We ran GLLB-SC on YSc<sub>2</sub>AlN<sub>4</sub> (No. 8) (+2% biaxial strain parallel to (001), zero out-of-plane strain) and found that its computed smallest direct gap is 2.535 eV.